Simulation summary

Calculations on Cd migration by the interstitial mechanism in Ta2C [P-3m1] with r²SCAN yield a Bader charge of Cd (in the lowest state) of -0.62 e, a magnetic moment of Cd (in the lowest state) of 0 μB, a relaxation volume (in the lowest state) of 20.4 Å³, a shortest Cd-Ta distance (in the lowest state) of 2.46 Å and a shortest Cd-C distance (in the lowest state) of 2.59 Å.